pristine β-Si₃N₄(101̄0), F atom (bonded to H, and to Si of the surface) of intact adsorbed HF, coverage 0.76 per nm² by HSE06 ΔSCF on r2SCAN+rVV10 geometries (remark: its lab check passed, but had no case like this; at best metastable, as a reacted form is lower; less sure, as electrons probably drifted into a level that the hole pulls down) → F 1s BE (vs. E_vac of the adsorbate-free surface, one-point calibration to experiment) 695.92 eV
amorphous Al2O3 on β-Ga2O3(-201), added F atom (bonded to 3 Al at 1.77 to 1.95 Å; 0.5 Å into the amorphous Al2O3 from the interface) at an O vacancy with added 2 F (charge 0; 0.9 Å into the amorphous Al2O3 from the interface) in a stack by r2SCAN ΔSCF on HSE06 geometries (remark: atoms' shifts narrowly missed their lab check; one small model of the interface; the glass has partly ordered) → core-level F 1s binding energy (from the valence band maximum of β-Ga2O3, calibrated to one measured line) 684.74 eV